| formula | space group | case | functional | remark | surface energy [J/m2] | expt. |
|---|---|---|---|---|---|---|
| ThCd2(11-20) surface | P6/mmm | film thickness 10.0 Å | DFT-PBEsol | - | 1.1 | - |
| HfNbO4(010) surface | Pmmn | film thickness 5.4 Å | DFT-PBE | - | 1.2 | - |
| PtNiAl2(100) surface | I4/mmm | film thickness 10.4 Å | DFT (r2SCAN) | - | 1.5 | - |
| Ba2N(11-20) surface | R-3m | film thickness 5.9 Å | DFT-PBEsol | - | 0.4 | - |
| 2H-Ag(10-10) surface | - | film thickness 7.4 Å | WC | doubtful: it includes the strain energy of another functional's geometry | 1.0 | Ag (Fm-3m): mean surface energy = 1.1 J/m² (at the melting point) |
| arsenopyrite (FeAsS) | - | (001) surface plane, film thickness 7.8 Å | PET-MAD-S 1.6 (machine-learned potential) | - | 1.2 | - |
| InCl(100) surface | Cmcm | film thickness 4.3 Å | DFT-PBEsol | - | 0.1 | - |
| FeTi2S2Se2(001) surface | C2/m | film thickness 5.2 Å | MACE-MPA-0 (machine-learned potential) | - | 1.0 | - |
| Ag2HgSiTe4(100) surface | I-42m | film thickness 12.6 Å | DFT (r2SCAN) | - | 0.3 | - |
| MgLiP(10-10) surface | P-62m | film thickness 17.0 Å | PET-OMat-S+D3(BJ) (machine-learned potential) | - | 1.3 | - |
| Al3As2Sb | P3m1 | (11-20) surface, 4.1 Å film | vdW-DF2 | doubtful: it includes the strain energy of another functional's geometry | 0.5 | - |
| marcasite-type OsP2(010) surface | - | film thickness 14.7 Å | DFT-PBE | doubtful: it includes the strain energy of another functional's geometry | 1.8 | - |
| BiSbSe3(100) surface | Pnma | film thickness 17.4 Å | DFT-PBE | - | 0.0 | - |
| monoclinic ZrO2(001) surface | P2_1/c | film thickness 8.0 Å | SevenNet-0 (machine-learned potential) | doubtful: the cells may differ in a second way, such as a distortion that only some of them made, so their differences needn't come from the stated change | 1.2 | ZrO2 (monoclinic, P21/c): mean surface energy = 2.9 J/m² (surface enthalpy, hydrated surface, averaged over facets, calorimetry on nanoparticles) |
| CuPt-ordered InGaP2(11-20) surface | - | film thickness 7.9 Å | DFT (LDA) | doubtful: it includes the strain energy of another functional's geometry | 0.8 | - |
| RuCoNiSi6 | Imm2 | (100) surface, 5.7 Å film | DFT-PBE | - | 1.4 | - |
| FeCo3(110) surface | Pmmm | film thickness 8.0 Å | DFT-PBEsol | - | 2.5 | - |
| L21 NbRu2Al(110) surface | - | film thickness 8.7 Å | optB88-vdW | doubtful: it includes the strain energy of another functional's geometry | 2.6 | - |
| rock-salt InN | Fm-3m | (110) surface, 9.8 Å film | DFT-PBEsol | - | 1.7 | - |
| ZrTaC2(11-20) surface | R-3m | film thickness 8.0 Å | DFT-PBEsol | - | 3.5 | - |
| PbHgS2(11-20) surface | R3m | film thickness 8.2 Å | MACE-MPA-0 (machine-learned potential) | - | 0.2 | - |
| Au | Fm-3m | (111) surface, 9.6 Å film | WC | doubtful: it includes the strain energy of another functional's geometry | 1.0 | Au (fcc, Fm-3m): mean surface energy = 1.4 J/m² (solid surface tension) |
| β-Si3N4 | P63/m | (0001) surface, 4.4 Å film | AM05 | doubtful: it includes the strain energy of another functional's geometry | 3.1 | Si3N4 (phase not stated): mean surface energy = 1.8 J/m² (powder, clean, not oxidised) |
| bcc Fe | Im-3m | (001) surface, 9.8 Å film | WC | doubtful: it includes the strain energy of another functional's geometry | 3.0 | Fe (δ, Im-3m): mean surface energy = 2.08 J/m² (solid at melting point) |